Simulation summary

| compound | symmetry | case | method | remark | result |
|---|---|---|---|---|---|
| MgAg2SnSe4 | I-42m | Pb substituting for Ag, 1 in 10 | PET-OMat-S+D3(BJ) (machine-learned potential) | - | substitution energy 0.0 eV |
| B$_{2}$PAs | No. 8 | neutral vacant arsenic site, 36-atom supercell under +1.2% (10$\bar{1}$0) biaxial strain ({211} of the parent cubic lattice), pure-element chemical potentials | PET-OMat-S (machine-learned potential) | - | formation energy 5.1 eV |
| YPd$_{2}$Al | No. 194 | neutral yttrium on the palladium site, 32 atoms/cell | LAK | - | DOS near E$_{F}$ (about ±0.4 eV) 0.524 states/eV per atom |
| Sc2Al3Ge2 | C2/m | - | SevenNet-0 (machine-learned potential) | - | volume 18 Å³/atom |
| BaLaFeO$_{4}$(100) | No. 107 | t$_{film}$ = 7.5 Å | r2SCAN meta-GGA | - | magnetization M 0.7 μ_B/atom |
| Y$_{4}$CuIn | No. 11 | - | SCAN+rVV10 | - | DOS near E$_{F}$ (about ±0.4 eV) 0.915 states/eV per atom |
| Nb$_{3}$CN$_{2}$ | No. 155 | neutral nitrogen on the carbon site, pure-element reservoirs, 48-atom supercell | GGA-PBEsol | - | formation energy -1.5 eV |
| ordered Ta$_{1.5}$Nb$_{1.5}$Pt(10$\bar{1}$0) | No. 155 | t$_{film}$ = 10.5 Å | r2SCAN+SOC | doubtful: it includes the strain energy of another functional's geometry | surface energy γ 2.7 J m-2 |
| Cr$_{2}$TiO$_{4}$ | No. 15 | neutral vacant titanium site, 28 atoms/cell | r2SCAN meta-GGA | - | calculated widest band gap in the vicinity of the Fermi level 0.786 eV; calculated HOMO-LUMO gap 0.786 eV |
| LaY3Po4 | Pm-3m | - | r2SCAN meta-GGA | - | volume 33 Å³/atom |
| Be$_{3}$ZnCd$_{2}$Se$_{3}$Te$_{3}$ | No. 157 | - | MACE-MPA-0 (machine-learned potential) | - | VRH shear modulus G 26.36 GPa; E$_{VRH}$ 68.24 GPa; largest normal-mode wavenumber at the simulation cell's Brillouin-zone center 477.8 cm⁻¹; excess enthalpy over a mechanical mixture of P3m1 BeCdSeTe and P3m1 BeZnSeTe -1.012 meV atom⁻¹; Poisson's ratio (Voigt–Reuss–Hill average) 0.294; longitudinal wave speed c$_{L}$ in a polycrystal 4.196 km s⁻¹ |
| GaAl$_{4}$B$_{3}$N$_{8}$ | No. 8 | neutral vacant nitrogen site (site 2 of 8), pure-element reservoirs, 32-atom supercell | HSE06 hybrid DFT | - | formation energy 4.9 eV |